Task: estimate the PBEsol result for the polar Pca2₁ phase of HfO2 with 6.25 cat.% Sc and compensating vacancies on 1.56% of O sites ((111) film at 0% biaxial strain, one quasi-random Hf30Sc2O63 cell, single domain, axis 1 the long one and 3 along the polarization as counted from fluorite) (remark: not checked against measurements).
Answer: elastic constant C44 85 GPa, elastic constant C55 85 GPa and elastic constant C66 122 GPa

Q: What does r²SCAN give for polar orthorhombic (Pca21) Hf0.5Zr0.5O2 with Ti on 3.12% of the cation sites (stress-free, one quasi-random Zr16Hf15TiO64 cell, single domain, axis 1 the long one and 3 along the polarization as counted from fluorite) (remark: not checked against measurements)?
A: The elastic constant C44 is 89 GPa, the elastic constant C55 is 82 GPa and the elastic constant C66 is 125 GPa.

Q: What does LDA give for polar orthorhombic HfO2 doped with 6.25% Si (cation-site basis), dopant-ordered by filling adjacent cation planes perpendicular to the Pca2_1 c axis in turn (stress-free, Hf30Si2O64 cell, single domain, axis 1 the long one and 3 along the polarization as counted from fluorite) (remark: not checked against measurements)?
A: The elastic constant C44 is 85 GPa, the elastic constant C55 is 68 GPa and the elastic constant C66 is 114 GPa.

Task: estimate the r²SCAN result for polar orthorhombic (Pca21) ZrO2 with Ga on 6.25% of the cation sites and Ta on 6.25% of the cation sites (stress-free, one quasi-random Zr28Ga2Ta2O64 cell, single domain, axis 1 the long one and 3 along the polarization as counted from fluorite) (remark: not checked against measurements).
Answer: elastic constant C44 78 GPa, elastic constant C55 66 GPa and elastic constant C66 104 GPa

Q: What does r²SCAN give for O-deficient orthorhombic Pca2_1 ZrO2 with uncompensated vacancies on 3.12% of the O sites ((111) film at -2% biaxial strain, Zr32O62 cell, single domain, axis 1 the long one and 3 along the polarization as counted from fluorite) (remark: not checked against measurements)?
A: The elastic constant C44 is 89 GPa, the elastic constant C55 is 95 GPa and the elastic constant C66 is 133 GPa.

Task: estimate the r²SCAN result for polar orthorhombic (Pca21) ZrO2 with Ga on 6.25% of the cation sites, Sc on 6.25% of the cation sites and compensating vacancies on 3.12% of the O sites (stress-free, one quasi-random Zr28Ga2Sc2O62 cell, single domain, axis 1 the long one and 3 along the polarization as counted from fluorite) (remark: not checked against measurements; the polar phase is strongly distorted).
Answer: elastic constant C44 57 GPa, elastic constant C55 44 GPa and elastic constant C66 70 GPa

Q: What does r²SCAN+rVV10 give for the polar Pca2₁ phase of HfO2 with 6.25 cat.% Gd and compensating vacancies on 1.56% of O sites ((111) film at -3% biaxial strain, one quasi-random Hf30Gd2O63 cell, single domain, axis 1 the long one and 3 along the polarization as counted from fluorite) (remark: not checked against measurements)?
A: The elastic constant C44 is 93 GPa, the elastic constant C55 is 90 GPa and the elastic constant C66 is 132 GPa.

Q: What does PBEsol give for polar orthorhombic (Pca21) Hf0.5Zr0.5O2 with Gd on 6.25% of the cation sites and compensating vacancies on 1.56% of the O sites ((111) film at -3% biaxial strain, one quasi-random Hf15Zr15Gd2O63 cell, single domain, axis 1 the long one and 3 along the polarization as counted from fluorite) (remark: not checked against measurements)?
A: The elastic constant C44 is 78 GPa, the elastic constant C55 is 75 GPa and the elastic constant C66 is 115 GPa.